Computed values

## GeSSe (P3m1)
PET-MAD-S 1.6+D3(BJ) (machine-learned potential) results
C44: 8.83 GPa
Hill-averaged Poisson ratio: 0.290

## Zn5SSe2Te2 (R3m)
Stillinger-Weber (force field) results
C44: 29.10 GPa

## Fe (Fm-3m)
r2SCAN meta-GGA results
remark: doubtful
C44: 266.8 GPa
Hill-averaged Poisson ratio: 0.258
v_L (polycrystal): 7.736 km/s
aggregate shear-wave velocity V_S: 4.421 km/s
θ_D^el: 680.5 K
observed: Fe (Im-3m): longitudinal speed of sound 5950 m/s (293 K), transverse speed of sound 3200 m/s, or 3.2 km/s; Fe (phase not stated): Debye temperature 470 K (low-temperature limit, approximate); Fe (α, Im-3m): Poisson's ratio 0.28 (293 K)

## Cd3Hg3S5Se (P3m1)
PET-OMAD-S (machine-learned potential) results
C44: 11.92 GPa
Hill-averaged Poisson ratio: 0.385
v_L (polycrystal): 3.463 km/s
aggregate shear-wave velocity V_S: 1.500 km/s
θ_D^el: 171.2 K

## Sc3AlO6 (R3)
MACE-MPA-0 (machine-learned potential) results
C44: 90.77 GPa
Hill-averaged Poisson ratio: 0.284
v_L (polycrystal): 8.768 km/s
aggregate shear-wave velocity V_S: 4.817 km/s
θ_D^el: 717.5 K

## zirconium silicon selenide (P4/nmm), at the lattice parameters of ZrSiS
DFT (PBE) results
C44: 104.1 GPa
Hill-averaged Poisson ratio: 0.250
v_L (polycrystal): 6.725 km/s
aggregate shear-wave velocity V_S: 3.881 km/s
θ_D^el: 497.7 K

## ScIn3C3 (P63/mmc)
PET-OMat-S (machine-learned potential) results
C44: 56.36 GPa

## HgZnSeTe (P3m1)
PET-MAD-S 1.6 (machine-learned potential) results
C44: 16.11 GPa
Hill-averaged Poisson ratio: 0.320
v_L (polycrystal): 3.280 km/s
aggregate shear-wave velocity V_S: 1.686 km/s
θ_D^el: 182.9 K

## Mg4Ta2S9 (P-3c1)
MACE-MPA-0 (machine-learned potential) results
C44: 10.08 GPa
Hill-averaged Poisson ratio: 0.388
v_L (polycrystal): 4.627 km/s
aggregate shear-wave velocity V_S: 1.983 km/s
θ_D^el: 244.3 K

## YSc2N3 (I4/mmm)
PET-MAD-S 1.6 (machine-learned potential) results
C44: 144.7 GPa
Hill-averaged Poisson ratio: 0.167
v_L (polycrystal): 8.560 km/s
aggregate shear-wave velocity V_S: 5.412 km/s
θ_D^el: 763.1 K

## Sr3ZrTi2O9 (P4/mmm)
rigid-ion Morse (force field) results
C44: 99.68 GPa
Hill-averaged Poisson ratio: 0.254
v_L (polycrystal): 7.785 km/s
aggregate shear-wave velocity V_S: 4.468 km/s
θ_D^el: 629.4 K

## Lu2Zr2O7 pyrochlore
DFT (PBEsol) results
C44: 83.20 GPa
Hill-averaged Poisson ratio: 0.281
v_L (polycrystal): 6.256 km/s
aggregate shear-wave velocity V_S: 3.451 km/s
θ_D^el: 491.5 K

## GaInAsSb (P3m1)
DFT (PBE) results
C44: 21.14 GPa
Hill-averaged Poisson ratio: 0.263
Vickers hardness predicted by an empirical model: 3.940 GPa
v_L (polycrystal): 3.910 km/s
aggregate shear-wave velocity V_S: 2.218 km/s
θ_D^el: 236.7 K

## In2GaBAs4 (I-4)
PET-OMAD-S (machine-learned potential) results
C44: 46.79 GPa

## ordered Sc0.5Ga0.5N (P4/mmm)
PW91 results
C44: 151.2 GPa

## VCoSi (F-43m)
DFT (PBEsol) results
C44: 118.2 GPa
Hill-averaged Poisson ratio: 0.273
v_L (polycrystal): 7.776 km/s
aggregate shear-wave velocity V_S: 4.348 km/s
θ_D^el: 615.2 K

## In2GaP2As (P3m1)
GFN1-xTB (tight binding) results
C44: 16.18 GPa
Hill-averaged Poisson ratio: 0.343
Vickers hardness predicted by an empirical model: 3.399 GPa
v_L (polycrystal): 4.439 km/s
aggregate shear-wave velocity V_S: 2.169 km/s
θ_D^el: 247.3 K

## MnFeCo3Ni3 (P4mm)
MEAM (force field) results
C44: 93.01 GPa
Hill-averaged Poisson ratio: 0.317
v_L (polycrystal): 5.871 km/s
aggregate shear-wave velocity V_S: 3.039 km/s
θ_D^el: 452.4 K

## rock-salt scandium monoselenide
DFT (PBEsol) results
C44: 23.45 GPa

## body-centered cubic vanadium
DFT (PBEsol) results
C44: 28.77 GPa
Hill-averaged Poisson ratio: 0.401
v_L (polycrystal): 6.243 km/s
aggregate shear-wave velocity V_S: 2.538 km/s
θ_D^el: 363.4 K
observed: C44 42.5 GPa (single crystal, 293 K, ultrasonic), Poisson's ratio 0.365 (isotropic mean value), longitudinal speed of sound 6023 m/s (293 K), transverse speed of sound 2.87 km/s (cubic, 0 K), Debye temperature 383 K (A2)

## EuPbTe2 (R-3m)
PET-OMat-S (machine-learned potential) results
C44: 31.18 GPa
Hill-averaged Poisson ratio: 0.275
v_L (polycrystal): 2.956 km/s
aggregate shear-wave velocity V_S: 1.647 km/s
θ_D^el: 165.7 K

## ZnO (P42/mnm)
rigid-ion Morse (force field) results
C44: 34.83 GPa
Hill-averaged Poisson ratio: 0.401
v_L (polycrystal): 5.631 km/s
aggregate shear-wave velocity V_S: 2.285 km/s
θ_D^el: 335.1 K
observed: ZnO (P63mc): longitudinal speed of sound 6.33 km/s, transverse speed of sound 2.945 km/s (300 K), Debye temperature 419 K (298 K, from elastic constants, sound velocities); ZnO (wurtzite, P63mc): Poisson's ratio 0.353 (Voigt average from measured single-crystal stiffnesses)

## LiBaBi (P-62m)
SevenNet-0 (machine-learned potential) results
C44: 13.22 GPa

## CdZn2S3 (P3m1)
SevenNet-l3i5 (machine-learned potential) results
C44: 19.00 GPa